DFT results

compound  space group  system  functional  remark  result  measured
La₂ZnGa  P4/mmm, No. 123  -  TM  -  formation enthalpy -0.43 eV atom⁻¹  -
B1 CdSe  -  at 1 GPa  r²SCAN  without LO-TO splitting  highest Γ-point phonon frequency 98 cm⁻¹  CdSe (P63mc) at ambient pressure: zone-centre TO phonon 20.6 meV (300 K)
Sn₄Te₂S₃Se₃  P3m1, No. 156  -  rVV10  -  mass density 5.373 g/cc; average nearest-neighbor distance 2.754 Å; unit-cell edge length a 7.885 Å; c 6.102 Å; avg. distance from S to its 3 NNs 2.692 Å; avg. distance from Te to its 3 NNs 2.942 Å  -
PbCd3Se2Te2  Amm2  -  PET-MAD-S 1.6 (machine-learned potential)  -  min. optical phonon freq. at Γ (imag. as negative) 20.87 cm⁻¹  -
AuGeP  R3m, No. 160  -  PET-OMAD-S (machine-learned potential)  -  formation enthalpy -0.05 eV atom⁻¹  -
Fr5CuO2S  P4/mmm  -  r²SCAN  -  formation enthalpy -1.07 eV atom⁻¹  -
Ba₂BeN₂  I4/mmm, No. 139  +1.5% uniaxial strain along [100]  GGA-PBEsol  without LO-TO splitting  highest Γ-point phonon frequency 1175 cm⁻¹  -
RbBrF₂  R-3m, No. 166  -  vdW-DF3-opt1  -  direction-averaged hole mass m_h (harmonic mean) 2.485 m₀; second-order elastic constant C11 23.91 GPa; second-order elastic constant C12 15.62 GPa; second-order elastic constant C13 16.65 GPa; second-order elastic constant C33 23.49 GPa  -
MgPb₃O₄  P-43m, No. 215  -  PBEsol+D3  -  min. optical phonon freq. at Γ (imag. as negative) -84.73 cm⁻¹  -
Mg₂LiAg  Fm-3m, No. 225  -  r2SCAN+rVV10  -  formation enthalpy -0.18 eV atom⁻¹  -
InGaO₃  R3c, No. 161  +1.5% biaxial strain in the (0001) plane, other dimensions held  PBE0  -  calculated bandgap 3.85 eV  unstrained InGaO3 (β-Ga2O3 type, C2/m): band gap 3.3 eV (approximate)
TiVC  Pmn2₁, No. 31  -  r²SCAN  -  near-Fermi-level density of states (DOS, window half-width ≈ 0.2 eV) 0.496 states/eV per atom; direction-averaged ω_p 3.359 eV; direction-averaged ρλ 14.68 10⁻¹⁶ Ω m²  -
InPdCu₂Sn₈  I4/mmm, No. 139  -  HSE12s  -  volume 24.5 Å³ per atom  -
AlTe  Fm-3m, No. 225  -0.75% uniaxial strain along [001]  MS-PBEl  -  near-Fermi-level density of states (DOS, window half-width ≈ 0.2 eV) 0.427 states/eV per atom; average band velocity magnitude at E_F 10.21 10⁵ m/s; strain energy 0.377 meV atom⁻¹; longitudinal stress in uniaxial tension (+) or compression (−) -0.752 GPa  -
In3AlN4  R3m  -  HSE06  -  calculated bandgap 1.13 eV  -
LiScO₂  I4₁/amd, No. 141  -  r²SCAN  -  volume 10.2 Å³ per atom  -
TiSiO₄  Pnc2, No. 30  -  r²SCAN  -  electron effective mass m* 2.38 m₀  -
CaGa2O4  P21/m  -  r²SCAN  -  formation enthalpy -2.43 eV atom⁻¹  -
LiGaTe2  R-3m  -  r2SCAN+D4  -  volume 24.4 Å³ per atom  -
LaCuSe₂  R-3m, No. 166  -  SCAN  -  calculated minimum direct band gap 2.517 eV  -
Cs₃NaMoWO₈  P3m1, No. 156  +0.5% biaxial strain in the (0001) plane  HSE06  -  calculated bandgap 6.21 eV  -
ReMn₂Ga  Fm-3m, No. 225  -  HSE06  doubtful: the cells may be in different spin or electronic states, so their differences needn't come from the stated change  formation enthalpy 0.79 eV atom⁻¹  -
MgLa₃Y₂  P4/mmm, No. 123  +1.5% uniaxial strain along [110]  MACE-MPA-0 (machine-learned potential)  -  min. optical phonon freq. at Γ (imag. as negative) 50.25 cm⁻¹  -
BeZnS₂  P-4m2, No. 115  -  optB88-vdW  doubtful  electron effective mass m* 0.44 m₀  -
CaAgAs  F-43m, No. 216  -  r²SCAN  without LO-TO splitting  highest Γ-point phonon frequency 194 cm⁻¹  -
In₆P₄SbAs  Cm, No. 8  +3% biaxial strain in the (010) plane  r²SCAN  -  distance from antimony to the furthest atom in its first coordination sphere 2.828 Å; ε_zz (z normal to the (010) plane) -1.793 %  -
Cd₄SiGeO₈  F-43m, No. 216  on the lattice of Zn4SiGeO8  r²SCAN  -  average nearest-neighbor distance 1.780 Å; average distance from the Cd site to its 6 nearest neighbors 2.148 Å  -
LiNbRhGa  F-43m  -  WC  -  volume 14.1 Å³ per atom  -
Sr₄Cd₄SiGe₃  I4mm, No. 107  -  HSE06  -  volume 26.4 Å³ per atom  -
PtPdNi₂Si₂  P4mm, No. 99  +1.6% uniaxial strain along [001], other dimensions held  r²SCAN  -  phonon contribution to the basal-plane electrical resistivity at 300 K 11.71 μΩ cm; ρ_ph(300 K) along c 15.16 μΩ cm; dimensionless electron–phonon coupling λ_el-ph 0.137; electron mean free path at 300 K 22.99 nm  -
Au₃O₂  R-3m, No. 166  -  GGA-PBEsol  -  near-Fermi-level density of states (DOS, window half-width ≈ 0.4 eV) 0.407 states/eV per atom  -
NbPtSi  Pnma, No. 62  on the lattice of HfPtSi  r²SCAN  -  average nearest-neighbor distance 2.524 Å; average distance from the Nb site to its 15 nearest neighbors 3.028 Å  -